{"compound": "a-Ta2O5 with a surface OH coverage of 4.7 per nm²", "system": "reaction Ru(tmm)(CO)3 → Ru(tmm)(CO)2* + CO (Ru(tmm)(CO)3 = tricarbonyl(trimethylenemethane)ruthenium) at a full inhibitor layer of (dimethylamino)trimethylsilane (bound by SiMe3(NMe2) + H* → SiC3H9* + C2H7N; 3.9 per nm²), less one molecule per cell,, 1.27 nm² cell, gas at 10 Pa", "method": "transition-state theory on ωB97M-V//r2SCAN+rVV10", "remark": "not checked against measurements; one patch of a glass that a learned potential made; the slab has a lower form; with estimated vibrations", "log₁₀ of the net reaction rate per surface site (s⁻¹) at 150 °C, side reactions ignored": -17.6, "log₁₀ of the net reaction rate per surface site (s⁻¹) at 250 °C, side reactions ignored": -14.4, "log₁₀ of the net reaction rate per surface site (s⁻¹) at 350 °C, side reactions ignored": -12.2}
{"compound": "zircon-type ZrSiO4", "system": "F_O, charge +1", "method": "r2SCAN meta-GGA", "Bader partial charge q on one silicon atom lying 1.7 Å from the defect center [e]": 3.19, "Bader partial charge q on one zirconium atom lying 2.3 Å from the defect center [e]": 2.74, "Bader partial charge q on one oxygen atom lying 2.4 Å from the defect center [e]": -1.50, "Bader partial charge q on one zirconium atom lying 2.5 Å from the defect center [e]": 2.75, "Bader partial charge q on one oxygen atom lying 2.6 Å from the defect center [e]": -1.49, "avg. Bader charge (2 O sites, 2.7 Å from defect center) [e]": -1.49}
{"compound": "β-Si3N4(0001) with mixed NH2 (6.0 per nm²) and NH (6.0 per nm²) termination", "system": "reaction N-H* + SiH2I2 → N-SiH2I* + HI (first ligand exchange), 1.50 nm² cell", "method": "transition-state theory on ωB97M-V//r2SCAN+rVV10", "remark": "r2SCAN+rVV10 missed its lab check on barriers; the products lie above the transition state", "log10(rate/s⁻¹) per free site from the gas at 1 Torr, 100 °C": 3.9, "log10(rate/s⁻¹) per free site from the gas at 1 Torr, 200 °C": 2.9, "log10(rate/s⁻¹) per free site from the gas at 1 Torr, 300 °C": 2.3, "log10(rate/s⁻¹) per free site from the gas at 1 Torr, 400 °C": 1.9, "log10(k/s⁻¹) from the adsorbed state at 100 °C": 8.9, "log10(k/s⁻¹) from the adsorbed state at 200 °C": 9.6}
{"compound": "gaseous BF3(NCMe)", "system": "name: (acetonitrile)trifluoroboron", "method": "ωB97M-V//ωB97X-D3(BJ)", "proportion of F 2p character in the vertically ionised molecular orbital [%]": 81, "proportion of N 2p character in the vertically ionised molecular orbital [%]": 9, "proportion of C 2p character in the vertically ionised molecular orbital [%]": 7, "RMS radius of the orbital vacated by vertical ionization [Å]": 1.9}
{"compound": "reaction SiH2(GeH3)-GeH3 + HO2⁻ (aq, Si-Ge cleavage, anion O-O bond kept, SiGe cluster model)", "system": "3 further explicit waters, etchant at 1 mol/L, associative path", "method": "PBE0-D3(BJ)/SMD//B3LYP-D4", "remark": "this method missed its lab check", "free energy of the pre-reaction complex with respect to the isolated reactants at 25 °C [kJ mol⁻¹]": 22.5, "Gibbs free energy change at 25 °C from the separated reactants to transition state 1 (Si-O bond-forming step) [kJ mol⁻¹]": 34.8, "ΔG of the first intermediate (adduct) vs. separated reactants at 25 °C [kJ mol⁻¹]": 18.9, "ΔG(separated reactants → Int2) at 25 °C, with the bond cleaved and a new substituent on the central atom [kJ mol⁻¹]": 38.9, "Gibbs free energy change at 25 °C from the isolated reactants to the third transition state (transfer of hydrogen) [kJ mol⁻¹]": 43.1, "ΔGPC relative to isolated reactants (T = 25 °C) [kJ mol⁻¹]": -28.7}
{"compound": "aqueous cleavage of the Al-O bond of [Al(H2O)5-OH2]³⁺ by water", "system": "3 further explicit waters, in pure water, water exchange", "method": "ωB97M-V/C-PCM//B3LYP-D4", "remark": "this method missed its lab check; the change with temperature is unreliable; continuum solvation is poor at so high a charge; ωB97M-V's barriers on metals are below measured ones", "log10 of the Eyring rate constant per bond (s⁻¹) in pure water at 80 °C": 4.8, "log10 of the Eyring rate constant per bond (s⁻¹) in pure water at 160 °C": 6.4}
{"compound": "a-InGaZnO4 (low density, 5.53 g/cc)", "system": "O atom (neighbours Zn at 1.93 Å (which has 4 O), Zn at 2.01 Å (4 O), In at 2.17 Å (5 O), In at 2.43 Å (5 O)), defect-free, quenched sample 1, 1 eV broadening, energy scale calibrated to ZnO's measured peak", "method": "r2SCAN with a full core hole", "remark": "such values missed their lab check; a learned potential made the glass", "O K-edge absorption threshold (taken at a cross-section of 0.25 Mb) [eV]": 531.56, "normalized first moment of the O K-edge XAS spectrum over 528–548 eV [eV]": 538.13, "O K-edge XAS peak position (1st of 2 peaks) [eV]": 532.7, "photon energy of O K-edge absorption peak 2 of 2 [eV]": 534.3}
{"compound": "cyclo[CH2CH2CH2CH2CH]* + * → cyclo[CH2CH2CH2CHCH]* + H* on NiSi(111) (Ni/Si-terminated)", "method": "r2SCAN+rVV10//rev-vdW-DF2", "remark": "not checked against measurements", "energy of reaction with all species adsorbed separately [eV]": -0.36}